Simulation summary

ordered BaI1.25Cl0.75 in Pm, no. 6 was studied in r2SCAN meta-GGA (remark: doubtful: the cell and its end members may not have kept one structure), where its energy of mixing from BaCl2 and BaI2 in the Pnma structure equals 3.759 meV/atom.